Within r²SCAN+D3(BJ)-ATM, trigonal B6Sb5P [P31m] ([11-20]–[0001] shear strain: +4.5%) (remark: doubtful) is found to have an ε(0) of 11.1. NbTa5C6 [P-3m1] was studied in r²SCAN, where its intrinsic resistivity at 300 K equals 23.1 μΩ·cm. monoclinic Bi2TlO4F [C2/m] was studied in HSE, where its computed band gap equals 2.63 eV. orthorhombic TiMo2TaSi4 [Pmm2] (-3% [010] uniaxial strain) was studied in r²SCAN, where its cell parameter a equals 3.160 Å, its unit cell dimension b equals 7.726 Å, its lattice constant c equals 4.853 Å, its ρ equals 7.471 g cm⁻³, its mean distance to the closest neighbouring atom equals 2.571 Å and its d_min(Si–first shell) equals 2.553 Å.